Calculated properties

We ran r²SCAN+SOC on NbVMo8Si6 (C2) and found that its density of states N(E) averaged over approximately E_F ± 0.4 eV is 0.599 states/eV per atom.

We ran rev-vdW-DF2 on As3Te4 (C2/m, #12) and found that its density of states N(E) averaged over approximately E_F ± 0.4 eV is 0.308 states/eV per atom.

We ran r²SCAN-L on Al10Co2NbTi (I4/mmm, #139) and found that its density of states N(E) averaged over approximately E_F ± 0.4 eV is 0.448 states/eV per atom.

We ran r²SCAN on Ni substituting for Mn in MnAu7 (C2/m) (1 in 4) (remark: doubtful) and found that its density of states N(E) averaged over approximately E_F ± 0.4 eV is 0.343 states/eV per atom, its spin polarisation in the vicinity of the Fermi level is 9.80 %, its total spin moment m_s of the cell is 12.76 μ_B and its largest atomic spin magnetic moment is 4.418 μ_B.

When CuPdBa2N (P4/mmm, #123) is calculated with HSE, the density of states N(E) averaged over approximately E_F ± 0.4 eV is 0.143 states/eV per atom.

When BiYLa3Sb3 (Amm2, #38) is calculated with MVS, the density of states N(E) averaged over approximately E_F ± 0.4 eV is 0.083 states/eV per atom.

When a Hf(Bi) (q = 0) center in Bi2ZnZr3Hf3 (P31m, #157) (27 atoms per supercell) is calculated with OFR2, the density of states N(E) averaged over approximately E_F ± 0.4 eV is 0.734 states/eV per atom.

When W2Mo7Pt3 (Pm) is calculated with HSE, the density of states N(E) averaged over approximately E_F ± 0.4 eV is 0.637 states/eV per atom.

When W3B2 (P4/mbm, #127) is calculated with GGA-PBEsol, the density of states N(E) averaged over approximately E_F ± 0.4 eV is 0.436 states/eV per atom.

When a Ca(Y) center in Ru2YCP (C2/c, #15) (1/6 substitution) is calculated with r²SCAN+SOC, the density of states N(E) averaged over approximately E_F ± 0.4 eV is 0.370 states/eV per atom.

When Be substituting for Pd in TaPd (P4/nmm) (1 in 16) is calculated with SG4, the density of states N(E) averaged over approximately E_F ± 0.4 eV is 0.624 states/eV per atom.

When a neutral Mg-on-Co antisite in MgRhCoSi (F-43m) (32-atom cell) is calculated with GGA-PBEsol, the density of states N(E) averaged over approximately E_F ± 0.4 eV is 0.446 states/eV per atom.

When an Al(Mg) center in Co2RhMgC (Pmmm, #47) (1/6 substitution) is calculated with GGA-PBEsol, the density of states N(E) averaged over approximately E_F ± 0.4 eV is 0.774 states/eV per atom, the spin polarisation in the vicinity of the Fermi level is -29.92 %, the total spin moment m_s of the cell is 5.076 μ_B and the largest atomic spin magnetic moment is 0.447 μ_B.

We ran AM05 on a Ca(i) (q = 0) center in Mg4Ca3 (P63/m, #176) (28 atoms per supercell) and found that its density of states N(E) averaged over approximately E_F ± 0.4 eV is 0.786 states/eV per atom.

We ran optB88-vdW on a Va(Ba) (q = 0) center in InSrBa2O (P4/mmm, #123) (40 atoms per supercell) and found that its density of states N(E) averaged over approximately E_F ± 0.4 eV is 0.657 states/eV per atom.

When a Cd(Zn) center (site 2 of 5) in Zn12CuAg3 (P4/mmm, #123) (4.17% Cd substitution) is calculated with GGA-PBEsol, the density of states N(E) averaged over approximately E_F ± 0.4 eV is 0.283 states/eV per atom.